{"compound": "Ca3ZrPd4", "space_group": "P4/mmm", "system": "(110) surface, 7.2 Å film", "method": "HISS", "remark": "doubtful: it includes the strain energy of another functional's geometry", "surface energy [J/m²]": 0.85}
{"compound": "Zr₂TaSe₅Te", "space_group": "Cm", "method": "HSE06+D3(BJ)", "remark": "doubtful: it includes the strain energy of another functional's geometry", "formation energy [eV per atom]": -1.19}
{"compound": "Y₂Pt₃Cu", "space_group": "P6₃/mmc", "method": "BEEF-vdW", "remark": "doubtful: it includes the strain energy of another functional's geometry", "formation energy [eV per atom]": -0.94}
{"compound": "BeO", "space_group": "P63/m", "system": "neutral H interstitial, 36-atom cell", "method": "PBEsol+D3(BJ)", "net spin moment of the cell [μB]": 1, "largest spin moment on one atom [μB]": 0.243}